{"compound": "Ga4 In1 Mg1 S8", "space_group": "F-43m", "system": "-2% uniaxial strain along [111]", "method": "CHGNet 0.3.0 (machine-learned potential)", "volume [Å³ per atom]": 20.6}
{"compound": "La6 O2 Ti3", "space_group": "I4/mmm", "method": "LDA", "remark": "doubtful: it includes the strain energy of another functional's geometry", "formation energy [eV per atom]": -0.67}
{"compound": "PdCu", "space_group": "R-3m", "system": "on the lattice of PdAg", "method": "HISS", "density of states within about 0.2 eV of the Fermi level [states/eV per atom]": 0.337, "mean Fermi velocity [10⁵ m/s]": 8.304}
{"compound": "BaPbHgO2Br2", "space_group": "Cm", "method": "PBEsol", "elastic Debye temperature [K]": 164.4}
{"compound": "Al4 Co1 Cu1 Ir2", "space_group": "C222", "method": "PET-OMat-S (machine-learned potential)", "bulk modulus [GPa]": 173}
{"compound": "Al3 Cd2 In1 O8", "space_group": "R-3m", "method": "r2SCAN", "density [g/cm³]": 5.795, "mean distance to the nearest neighbour [Å]": 1.981, "lattice constant a [Å]": 5.938, "lattice constant c [Å]": 15.44, "mean distance from the Cd site to its 4 nearest neighbours [Å]": 2.146}
{"compound": "SrCuBi", "space_group": "P-6m2", "method": "PBEsol", "lowest optical phonon at the zone centre (negative if imaginary) [cm⁻¹]": 60.07}
{"compound": "Al5 In2 P3 Sb4", "space_group": "R3m", "method": "r2SCAN", "remark": "doubtful: the gap is so narrow that the bands may be inverted", "mean electron effective mass [electron masses]": 0.15}
{"compound": "ordered In0.8Al0.2P", "space_group": "I-4m2", "method": "GFN1-xTB (tight binding)", "elastic constant C44 [GPa]": 33.66, "Poisson's ratio (Hill average)": 0.332, "Vickers hardness (empirical estimate) [GPa]": 3.950, "longitudinal speed of sound in a polycrystal [km/s]": 4.983, "transverse speed of sound in a polycrystal [km/s]": 2.497, "elastic Debye temperature [K]": 283.8}
{"compound": "ordered SrBr0.25Cl1.75", "space_group": "P-43m", "method": "r2SCAN", "remark": "doubtful", "hole mass (harmonic mean over directions) [m_e]": 1.102}
{"compound": "full-Heusler ZrRu2Sn", "system": "-1% biaxial strain in the (001) plane", "method": "HSE06", "energy relative to the unstrained cell [meV/atom]": 4.487, "mean in-plane stress, positive in tension [GPa]": -4.444}
{"compound": "V3MoRu2", "space_group": "P4/mmm", "method": "SG4", "volume [Å³ per atom]": 13.5}